Q: What does hybrid DFT (HSE06) give for a (11-20)-oriented film of ScVB4 (ca. 8 Å thick, outermost scandium exchanged for yttrium)?
A: The calculated electronic band gap is 0.0 eV.

Q: What does r²SCAN+rVV10+SOC give for a (1 1 0)-oriented surface of orthorhombic InGaAsSb (P222_1, orthorhombic) (4.3 Å thick)?
A: The calculated electronic band gap is 1.5 eV.